Simulation summary

CsLiTaNbO6 (R3m) | HSE06@PBE | computed E_gap: 4.41 eV